DFT results

r²SCAN gives the (100) face of AsBaFHg [P4/nmm] (slab thickness = 4.4 Å) a CBM depth below vacuum of 3.08 eV.
HSE06 predicts that the (010) face of ClHORb2 [P2_1/m] (slab thickness = 8.8 Å) has a CBM depth below vacuum of 1.21 eV.
GGA-PBEsol gives the (100) face of GaNO2Zn2 [Cmc2_1] (slab thickness = 4.8 Å) a CBM depth below vacuum of 3.85 eV.
PBEsol+D3(BJ) gives the (010) face of Be2HgSe4Zn [Cm] (slab thickness = 9.7 Å) a CBM depth below vacuum of 3.97 eV.
r²SCAN+D3(BJ) gives the (110) face of BaO3Sn2 [C2/c] (slab thickness = 15.0 Å) a CBM depth below vacuum of 3.32 eV.
r²SCAN predicts that the (010) face of Al2As4In3Sb [Imm2] (slab thickness = 4.3 Å) has a CBM depth below vacuum of 3.55 eV.
HSE06 predicts that an atomically thin sheet of InSbSn2Te5 [Cmc2_1] (2-layer) has a CBM depth below vacuum of 3.57 eV.
HSE06 gives the (010) surface of Cd4ZnS4Se [Imm2] (8.1 Å film) a CBM depth below vacuum of 3.90 eV.
SOGGA gives the (100) face of beta-Cl3CrRb (slab thickness = 6.0 Å) (remark: not the ground state) a CBM depth below vacuum of 3.02 eV.
HSE06 predicts that the (100) face of AlGaSb2 [Pca2_1] (slab thickness = 15.0 Å) has a CBM depth below vacuum of 4.14 eV.
r²SCAN predicts that the (001) surface of TiVO4 [C2/m] (12.3 Å film) has a CBM depth below vacuum of 5.83 eV.
HSE06 predicts that the (100) surface of Fr2SnI4 [I4/mmm] (6.1 Å film) has a CBM depth below vacuum of 2.88 eV.
HSE12s gives an atomically thin sheet of PtSSe3V [Cm] (1-layer slab) (remark: doubtful: this k-mesh is coarse for a metal) a CBM depth below vacuum of 5.13 eV.
HISS predicts that substitutional H on the F site in a sheet of F2O6P2Zr (sublattice concentration 1/6) (remark: doubtful) has a CBM depth below vacuum of 2.27 eV.
HSE06 gives the (001) face of Cu2SSeTeZr [C2/m] (slab thickness = 14.0 Å) a CBM depth below vacuum of 3.67 eV.
MS-PBEl predicts that the (100) face of Ag2CaSe4Si [I222] (slab thickness = 7.0 Å) has a CBM depth below vacuum of 4.06 eV.